crystal  symmetry  method  result
Ni$_2$InSb$_3$  C222$_1$  r2SCAN+rVV10  density ρ 8.30 g/cm³; signed distance to the hull of all other phases (positive above) 216 meV per atom; cohesion energy 3.51 eV per atom; N(E$_F$) 0.52 per eV per atom
Pr$_3$Ni$_4$As$_4$  Immm  r²SCAN  density ρ 7.84 g/cm³; signed distance to the hull of all other phases (positive above) 35 meV per atom; N(E$_F$) 0.40 per eV per atom
Y$_2$AgV$_9$S$_{18}$  C2/m  r²SCAN  density ρ 3.73 g/cm³; signed distance to the hull of all other phases (positive above) 47 meV per atom; cohesion energy 4.84 eV per atom; N(E$_F$) 0.12 per eV per atom
NdAlBi$_2$  P3  r2SCAN+rVV10  density ρ 8.12 g/cm³; signed distance to the hull of all other phases (positive above) 54 meV per atom; N(E$_F$) 0.27 per eV per atom